Calculated properties

With LAK on r²SCAN geometries, we obtain for an In atom (bonded to 6 O; to 5 O without the defect; 3.58 Å from the defect) at interstitial H (charge +1; as a hydroxyl; nearest metals Ga at 2.5 Å, In at 2.6 Å, In at 2.6 Å, In at 2.8 Å and Zn at 3.2 Å) in a-In–Ga–Zn–O with cation ratio In:Ga:Zn = 2:3:1 (remark: such values missed their lab check, which had only other elements; a learned potential made the glass; includes a lasting rearrangement of the glass) a quadrupole coupling constant C_Q of ¹¹⁵In of 242 MHz.
With LAK on r²SCAN geometries, we obtain for an In atom (bonded to 5 O; to 4 O without the defect; 3.90 Å from the defect) at an O vacancy holding one H (charge -1; as H on metal; the missing O was bonded to 2 In and 2 Ga; nearest metals Ga at 1.8 Å, In at 2.3 Å, In at 2.6 Å, Ga at 3.4 Å and Ga at 3.5 Å) in amorphous oxide of In and Ga in the atomic ratio 3:1 (remark: such values missed their lab check, which had only other elements; a learned potential made the glass; the structure isn't a minimum in HSE06; it may ionize in a larger cell; metals trap two of the electrons, and in HSE06 such forms are almost never as stable as charge +1; includes a lasting rearrangement of the glass) a quadrupole coupling constant C_Q of ¹¹⁵In of -148 MHz.
Calculations on an In atom (bonded to 6 O; 3.87 Å from the defect) at an O vacancy with one H 4.1 Å away (charge +1; as H on metal; the missing O was bonded to 4 In; the metals nearest to the vacant site are In at 2.2 Å, In at 2.3 Å, In at 2.5 Å, In at 2.7 Å and Zn at 2.9 Å) in amorphous In-Zn oxide (In:Zn = 5:1) with HSE06 on r²SCAN geometries (remark: such values missed their lab check, which had only other elements; a learned potential made the glass; the sign means little, as η is near 1) yield a quadrupole coupling constant C_Q of ¹¹⁵In of -231 MHz.
With r²SCAN, we obtain for an In atom (bonded to 5 O at 2.05 to 2.28 Å) in a-In–Ga–Zn–O with cation ratio In:Ga:Zn = 2:1:3 (defect-free, quenched sample 4) (remark: such values missed their lab check, which had only other elements; a learned potential made the glass) a quadrupole coupling constant C_Q of ¹¹⁵In of -242 MHz and an asymmetry ηQ of the quadrupole coupling tensor of 0.20.